Computed values

r²SCAN predicts that CaO3S (space group #14) has a phonon free energy at 50 K of 77 meV atom⁻¹, a phonon free energy at 100 K of 76 meV atom⁻¹, a phonon free energy at 200 K of 67 meV atom⁻¹, a phonon free energy at 298 K of 51 meV atom⁻¹, a phonon free energy at 600 K of -32 meV atom⁻¹ and a phonon free energy at 1000 K of -196 meV atom⁻¹.
r²SCAN gives OTi6 (space group #162) a phonon free energy at 50 K of 47 meV atom⁻¹, a phonon free energy at 100 K of 45 meV atom⁻¹, a phonon free energy at 200 K of 34 meV atom⁻¹, a phonon free energy at 298 K of 14 meV atom⁻¹, a phonon free energy at 600 K of -89 meV atom⁻¹ and a phonon free energy at 1000 K of -284 meV atom⁻¹.
r2SCAN+rVV10 predicts that Ba3GeO (space group Pnma) has a phonon free energy at 50 K of 20 meV atom⁻¹, a phonon free energy at 100 K of 13 meV atom⁻¹, a phonon free energy at 200 K of -17 meV atom⁻¹, a phonon free energy at 298 K of -57 meV atom⁻¹, a phonon free energy at 600 K of -226 meV atom⁻¹ and a phonon free energy at 1000 K of -509 meV atom⁻¹.
r2SCAN+rVV10 predicts that Hg2MgS3 (space group #44) has a phonon free energy at 50 K of 32 meV atom⁻¹, a phonon free energy at 100 K of 25 meV atom⁻¹, a phonon free energy at 200 K of 1 meV atom⁻¹, a phonon free energy at 298 K of -34 meV atom⁻¹, a phonon free energy at 600 K of -182 meV atom⁻¹ and a phonon free energy at 1000 K of -438 meV atom⁻¹.
r2SCAN+U predicts that CrO6TeY (space group #163) has a phonon free energy at 50 K of 74 meV atom⁻¹, a phonon free energy at 100 K of 73 meV atom⁻¹, a phonon free energy at 200 K of 66 meV atom⁻¹, a phonon free energy at 298 K of 52 meV atom⁻¹, a phonon free energy at 600 K of -24 meV atom⁻¹ and a phonon free energy at 1000 K of -180 meV atom⁻¹.
r²SCAN predicts that Ga3Ge2O14SbSr3 (space group #150) has a phonon free energy at 50 K of 68 meV atom⁻¹, a phonon free energy at 100 K of 66 meV atom⁻¹, a phonon free energy at 200 K of 55 meV atom⁻¹, a phonon free energy at 298 K of 38 meV atom⁻¹, a phonon free energy at 600 K of -53 meV atom⁻¹ and a phonon free energy at 1000 K of -227 meV atom⁻¹.
r²SCAN predicts that Ca4GeS5 (space group #79) has a phonon free energy at 50 K of 34 meV atom⁻¹, a phonon free energy at 100 K of 31 meV atom⁻¹, a phonon free energy at 200 K of 15 meV atom⁻¹, a phonon free energy at 298 K of -12 meV atom⁻¹, a phonon free energy at 600 K of -138 meV atom⁻¹ and a phonon free energy at 1000 K of -363 meV atom⁻¹.
r²SCAN predicts that Ca2O7V2 (space group #12) has a phonon free energy at 50 K of 71 meV atom⁻¹, a phonon free energy at 100 K of 69 meV atom⁻¹, a phonon free energy at 200 K of 59 meV atom⁻¹, a phonon free energy at 298 K of 42 meV atom⁻¹, a phonon free energy at 600 K of -46 meV atom⁻¹ and a phonon free energy at 1000 K of -217 meV atom⁻¹.
r2SCAN+rVV10 gives BaAl2SnS6 (space group C2/c) a phonon free energy at 50 K of 42 meV atom⁻¹, a phonon free energy at 100 K of 39 meV atom⁻¹, a phonon free energy at 200 K of 24 meV atom⁻¹, a phonon free energy at 298 K of -1 meV atom⁻¹, a phonon free energy at 600 K of -119 meV atom⁻¹ and a phonon free energy at 1000 K of -333 meV atom⁻¹.
r²SCAN gives GaNOZn (space group #29) a phonon free energy at 50 K of 68 meV atom⁻¹, a phonon free energy at 100 K of 67 meV atom⁻¹, a phonon free energy at 200 K of 58 meV atom⁻¹, a phonon free energy at 298 K of 42 meV atom⁻¹, a phonon free energy at 600 K of -42 meV atom⁻¹ and a phonon free energy at 1000 K of -209 meV atom⁻¹.
r²SCAN predicts that Ni3Sn4 (space group C2/m) has a phonon free energy at 50 K of 26 meV atom⁻¹, a phonon free energy at 100 K of 22 meV atom⁻¹, a phonon free energy at 200 K of 0.0 meV atom⁻¹, a phonon free energy at 298 K of -32 meV atom⁻¹, a phonon free energy at 600 K of -176 meV atom⁻¹ and a phonon free energy at 1000 K of -427 meV atom⁻¹.
r2SCAN+rVV10 predicts that KRbS (space group #62) has a phonon free energy at 50 K of 20 meV atom⁻¹, a phonon free energy at 100 K of 13 meV atom⁻¹, a phonon free energy at 200 K of -14 meV atom⁻¹, a phonon free energy at 298 K of -54 meV atom⁻¹, a phonon free energy at 600 K of -218 meV atom⁻¹ and a phonon free energy at 1000 K of -496 meV atom⁻¹.